Simulation summary

Formula  Symmetry  System  Method  Remark  Spin-up minus spin-down electron count in the atom's Voronoi cell [electrons]
o-HfO2  Pca21  Mg–vacancy complex (Mg_Hf–V_O), charge -1, spin 1/2, on the O site with 3 Hf at a mean 2.10 Å, about C1 symmetry, nucleus: Hf with 6 O at 2.01 to 2.23 Å, 3.56 Å from the atom with the most spin  PBEsol on HSE06 geometries  the electron may be partly the host's own  0.195